First-principles data

- orthorhombic ordered BaSe0.8S0.2 in Immm, praseodymium substituting for barium, 2a site at (0, 0, 0): DFT-HSE06 (remark: 4f levels left out) transition level above valence band (+1/0) 2.80 eV, transition level below conduction band (+1/0) 0.04 eV